DFT results

Si at the Cu site of the metastable Σ5 (310)[001] symmetric tilt boundary in θ-phase CuAl2, one solute atom per 0.91 nm² by RPBE (remark: not checked against measurements) => energy change on moving the solute from a substitutional site in bulk CuAl2 to the most stable segregation site -0.10 eV